Compound, Symmetry, Functional, Density of states within about 0.2 eV of the Fermi energy [states/eV per atom], Average electron speed at the Fermi level [10⁵ m/s], Spin polarization near the Fermi level [%], Largest local spin magnetic moment μ_spin [μB]
rhombohedral SrCoNi2, "R-3m, rhombohedral", r2SCAN meta-GGA, 0.882, 3.380, -59.44, 1.906